DFT results

crystal & symmetry & case & theory & remark & result \\
\hline
Sr$_{2}$ZrTiO$_{6}$ & I4/m & fluorine at the oxygen position (F$_\text{O}$) (4-fold site), with 16.7% fluorine & mBJ & - & cell spin magnetic moment 1 μ_B; largest on-site spin moment 0.750 μ_B \\
InAlO3 & R32 & N substituting for O (4-fold site), 4.17% N & PBE & - & cell spin magnetic moment 1 μ_B; largest on-site spin moment 0.471 μ_B \\
Ba$_{3}$Zr$_{2}$O$_{7}$ & I4/mmm & phosphorus at the oxygen position (P$_\text{O}$) (site 3 of 3), 1-in-14 replacement & LDA & doubtful & cell spin magnetic moment 0.333 μ_B; largest on-site spin moment 0.159 μ_B \\
K$_{2}$MnTe$_{2}$ & C2/c & silver at the manganese position (Ag$_\text{Mn}$), 1-in-6 replacement & PBE & - & cell spin magnetic moment 24 μ_B; largest on-site spin moment 4.163 μ_B \\
Sn$_{2}$GeSi & R3m & neutral missing germanium atom (v$_\text{Ge}$), 28-site supercell & HSE06 & - & cell spin magnetic moment 0.000 μ_B; largest on-site spin moment 0.193 μ_B \\
RbSn2AsBr2 & No. 187 & Te-for-Br substitution (Te_{Br}), 1 in 8 & PBEsol & doubtful: the moment doesn't fit the electron count, so bands are partly filled on this k-mesh & cell spin magnetic moment 0.704 μ_B; largest on-site spin moment 0.053 μ_B \\
SnSiC2 & P63mc & Bi substituting for Sn, 12.5% Bi & rSCAN & doubtful & cell spin magnetic moment 0.939 μ_B \\
Ba2CuO2Cl & R-3m & Cd substituting for Cu, 1 in 4 & PBEsol & - & cell spin magnetic moment 1 μ_B; largest on-site spin moment 0.151 μ_B \\
graphite (carbon) & P6$_{3}$/mmc & neutral single vacancy (v$_\text{C}$) (site 2 of 2), 36-site supercell & vdW-DF-cx & doubtful: the moment doesn't fit the electron count, so bands are partly filled on this k-mesh & cell spin magnetic moment 1.473 μ_B; largest on-site spin moment 0.346 μ_B \\
Pb$_{2}$ZrTiO$_{6}$ (lead zirconate titanate 50/50) & Pmm2 & indium at the lead position (In$_\text{Pb}$), 1-in-6 replacement & r2SCAN+rVV10 & - & cell spin magnetic moment 1 μ_B; largest on-site spin moment 0.158 μ_B \\
K2MoO4 & P-1 & Ba substituting for K (site 2 of 2), 1 in 8 & LDA & - & cell spin magnetic moment 0.954 μ_B; largest on-site spin moment 0.500 μ_B \\
FePb$_{2}$TaO$_{6}$ & Fm-3m & zirconium at the iron position (Zr$_\text{Fe}$), 1-in-4 replacement & WC & - & cell spin magnetic moment 14 μ_B; largest on-site spin moment 3.883 μ_B \\
WMoO$_{6}$ & P4cc & vanadium at the tungsten position, 1-in-4 replacement & PBEsol & doubtful: the moment doesn't fit the electron count, so bands are partly filled on this k-mesh & cell spin magnetic moment 0.616 μ_B; largest on-site spin moment 0.091 μ_B \\
WVSe$_{2}$Te$_{2}$ & P-6m2 & iodine at the tellurium position (I$_\text{Te}$), 1-in-8 replacement & HSE06 & - & cell spin magnetic moment 5.441 μ_B; largest on-site spin moment 1.800 μ_B \\
Cu$_{2}$InGaO$_{4}$ & P-3m1 & neutral interstitial oxygen (O$_\text{i}$), 32-site supercell & PBEsol & doubtful: the moment doesn't fit the electron count, so bands are partly filled on this k-mesh & cell spin magnetic moment 0.864 μ_B; largest on-site spin moment 0.168 μ_B \\
zincblende gallium monophosphide & F-43m & neutral missing gallium atom (v$_\text{Ga}$), 32-site supercell & r2SCAN+D3(BJ) & doubtful: the moment doesn't fit the electron count, so bands are partly filled on this k-mesh & cell spin magnetic moment 1.89 μ_B; largest on-site spin moment 0.161 μ_B \\
ZrO$_{2}$ (zirconium(IV) oxide) & Ccce & nitrogen at the oxygen position (N$_\text{O}$), biaxial ε$_{∥}$ = -3.6% on (110), 25% N & PBE & - & cell spin magnetic moment 0.982 μ_B; largest on-site spin moment 0.526 μ_B \\
In2PO5 & P-1 & As substituting for O (site 1 of 5), 1 in 20 & r²SCAN & - & cell spin magnetic moment 1 μ_B; largest on-site spin moment 0.339 μ_B \\
YInO$_{3}$ (yttrium indate) & R32 & phosphorus at the oxygen position (P$_\text{O}$) (site 1 of 2), 1-in-18 replacement & r²SCAN & - & cell spin magnetic moment 1 μ_B; largest on-site spin moment 0.479 μ_B \\
GaAlO$_{3}$ & P1 & neutral missing gallium atom (v$_\text{Ga}$) (6-fold site), 30-site supercell & LDA & - & cell spin magnetic moment 3 μ_B; largest on-site spin moment 0.463 μ_B \\
Ga$_{5}$AlP$_{3}$As$_{3}$ & Pmm2 & neutral gallium antisite on the phosphorus site (Ga$_\text{P}$) (site 1 of 3), 24-site supercell & PBE+D3(BJ) & doubtful & cell spin magnetic moment 0.469 μ_B; largest on-site spin moment 0.182 μ_B \\
β-Si3N4 & P63/m & Ge substituting for N (site 2 of 2), 1 in 16 & PBE & doubtful & cell spin magnetic moment 0.333 μ_B; largest on-site spin moment 0.035 μ_B \\
HfZrTi$_{2}$S$_{8}$ & P2/m & antimony at the titanium position (Sb$_\text{Ti}$) (site 1 of 2), 1-in-4 replacement & PBE+D3(BJ) & doubtful & cell spin magnetic moment 0.125 μ_B; largest on-site spin moment 0.024 μ_B \\
InGa$_{2}$N$_{3}$ & P6$_{3}$mc & neutral missing gallium atom (v$_\text{Ga}$) (site 1 of 2), 36-site supercell & revPBE+D3 & doubtful: the moment doesn't fit the electron count, so bands are partly filled on this k-mesh & cell spin magnetic moment 2.695 μ_B; largest on-site spin moment 0.649 μ_B \\